Zn₂SnO₄ (P₄₁₂₂):Hf_Zn 12.5%, 3.1×10²¹ cm⁻³, neutral dopant in a periodic supercell, site coordinated by 6 O, undoped r2SCAN lattice parameters, site symmetry 1, without SOC; HSE06 on r2SCAN geometries (remark: not checked against measurements; another form is close in energy, and other methods may prefer it); average energy above the valence band maximum of the Hf d level in the conduction band 6.92 eV; offset from the valence band maximum to the low-energy edge of the hafnium d resonance in the conduction band 6.10 eV; E_max(Hf d level in CB) − Ev 8.01 eV; Hf d-level occupancy (level in the CB) 0.0 %; Hf-projected weight of the Hf d resonance in the conduction band 41 %
InGaZnO4 (R3m) with Hf on 4% of the In sites (4.9×10²⁰ cm⁻³), crystal with Ga and Zn in separate layers, periodic array of neutral dopants, at the undoped r2SCAN lattice, site symmetry 3m, no spin-orbit coupling; TASK on r2SCAN geometries (remark: not checked against measurements; another form is close in energy, and other methods may prefer it); average energy above the valence band maximum of the Hf d level in the conduction band 5.74 eV; offset from the valence band maximum to the low-energy edge of the hafnium d resonance in the conduction band 5.49 eV; E_max(Hf d level in CB) − Ev 6.21 eV; Hf d-level occupancy (level in the CB) 0.0 %; Hf-projected weight of the Hf d resonance in the conduction band 36 %